Simulation summary

Task: estimate the HSE result for Ca$_{3}$PbSn$_{2}$O$_{9}$ in P$\bar{3}$m1, trigonal.
Answer: theoretical density 5.757 g cm⁻³, avg. NN distance r$_{NN}$ 2.134 Å, lattice parameter a 5.722 Å, cell length c 7.212 Å and average distance from the Ca site to its 12 nearest neighbors 2.874 Å

Q: What does HSE give for Ta4V5 in I4/mmm?
A: The formation energy per atom is 0.03 eV per atom.